Simulation summary

Compound	Symmetry	Method	Remark	Result
WMoNi2	Pm	EAM (force field)	without LO-TO splitting	highest zone-center phonon frequency 258 cm-1
La4Co2Zn2BC	I4/mmm, #139	DFT (r2SCAN)	-	lowest optical phonon at the zone centre (negative if imaginary) -52.19 cm⁻¹
W2Mo2Si7Ge	I4mm, #107	hybrid DFT (HSE06)	-	density of states within about 0.4 eV of the Fermi level 0.066 states/eV per atom
RbLiTeI6	P312	DFT (r2SCAN)	-	volume 46.1 Å³/atom
Nb2RuMo	C2/m	r2SCAN+SOC	-	volume 16.2 Å³/atom
BiSbIn2O6	R3, #146	DFT (PBEsol)	-	volume 14.5 Å³/atom
BaMgAuAg	R3m, #160	MS-PBEl	-	volume 28.1 Å³/atom
CdScAsSe	R3m, #160	DFT (LDA)	-	hole mass (harmonic mean over directions) 1.539 m_e; shear modulus (Hill average) 9.21 GPa; Young's modulus (Hill average) 26.29 GPa; elastic constant C11 76.91 GPa; elastic constant C12 54.67 GPa